When orthorhombic Y3BO6 (No. 62) is calculated with r2SCAN, the calculated Eg^dir is 5.35 eV.
When the (0001) surface of K2Hf6N3S6 (P-31m) is calculated with r2SCAN, the surface energy is 0.37 J m⁻².
We ran r2SCAN on the (110) surface of Ga4Al12As15Te (I-43m) (remark: on the GaAl3As4 side of (110), with the saddle 0.29 eV below the gas) and found that its energy barrier for dissociating gaseous NH3 on the surface (r²SCAN) is 0.00 eV.
When triclinic Ca11As4Se5 (No. 2) is calculated with r2SCAN, the cell volume per atom is 29.7 Å³ per atom.
We ran r2SCAN on orthorhombic InLa3O6 (No. 36) and found that its ion-clamped dielectric constant is 4.21, its lowest zone-center optical phonon frequency is 57 1/cm and its ω_max(Γ) with LO–TO splitting is 610 1/cm.
When ScAuGe (F-43m) is calculated with HSE06, the calculated energy gap is 0.50 eV.
We ran r2SCAN+rVV10 on the (001) surface of monoclinic Zn9O9HF (No. 4) and found that its E_vac − E_VBM (semilocal DFT) is 7.66 eV and its semi-local DFT electron affinity (EA) is 6.38 eV.
When tetragonal HfAl4Sc3La8O24 (No. 83) is calculated with r2SCAN, the magnetization M is 0.00 μ_B/atom.